Computed values

* the reaction BN(C(CH3)(NCH3))(CH3)* → Me-amd* + B* on Ru(10-15), Me-amd: N,N'-dimethylacetamidinate: optB88-vdW//rev-vdW-DF2 (remark: not checked against measurements) reaction energy (each species adsorbed separately) 0.09 eV
* non-crystalline Si3N4 with 4.3 surface NH2 and 4.3 surface NH per square nanometer, reaction RuCpEt(CO)2 → RuC9H10O2* (in which the surface's Si-N bond parts; RuCpEt(CO)2 = dicarbonyl(cyclopentadienyl)(ethyl)ruthenium), surface cell area 1.16 nm²: optB88-vdW//r2SCAN+rVV10 (remark: not checked against measurements; its edge-sharing tetrahedra may be unusually reactive; one patch of a glass that a learned potential made; the slab has a lower form) reaction energy (from the separated reactants to the adsorbed products) -0.91 eV
* surface reaction CF4_ads → CF3_ads + F_ads on single-crystal Rh(211): rev-vdW-DF2 (remark: not checked against measurements) reaction energy (each species adsorbed separately) -0.79 eV
* cyclo[C(CHCH2)CHCHCHCHCH]_ad + O_ad → cyclo[C(CHCH)CHCHCHCHCH]_ad + OH_ad on the (110) surface of Mo: rev-vdW-DF2 (remark: not checked against measurements) reaction energy (each species adsorbed separately) 0.83 eV
* methyl-terminated OSG (SiCOH) with Me/Si = 1.0 (Si22C22O33H66 cell), reaction Si-O + HBr → Si-Br + H-O of one molecule with one Si-O bond, for a single site chosen for its low-energy product, bond length 1.65 Å, the Si under attack bound to 3 O and 1 C and the departing O to 2 Si at 128° to that bond: r2SCAN on r2SCAN+rVV10 geometries (remark: the same calculation in r2SCAN+rVV10 missed its lab check on reaction energies; the glass is a bond-switching model) reaction energy (from the free gas and the empty glass, negative if favourable) -0.02 eV
* surface step SiH3OC(CH3)(CHC(CH3)(O))* → SiH2OC(CH3)(CHC(CH3)(O))* + H* on the Cu(111) surface: RPBE//rev-vdW-DF2 (remark: not checked against measurements; a lower, chelated state may have been missed) reaction energy (each species adsorbed separately) -0.49 eV
* OH-terminated amorphous SiO2 (4.1 OH nm⁻²), reaction O-H* + Ru(EtCp)2 → O-Ru(EtCp)* + EtCpH (Ru(EtCp)2 = bis(ethylcyclopentadienyl)ruthenium) at a full inhibitor layer of butyltrihydroxysilane (bound by Si(nBu)(OH)3 + H* → SiC4H11O2* + H2O; 2.8 per nm²), less one molecule per cell,, surface cell area 1.45 nm²: ωB97M-V//r2SCAN+rVV10 (remark: not checked against measurements; one patch of a glass that a learned potential made; the separated products may be too high; the slab has a lower form) reaction energy (from the separated reactants to the separated products) 1.37 eV
* surface reaction BCl2_ads → BCl_ads + Cl_ads on single-crystal Ir(111): rev-vdW-DF2 (remark: not checked against measurements) reaction energy (each species adsorbed separately) -0.73 eV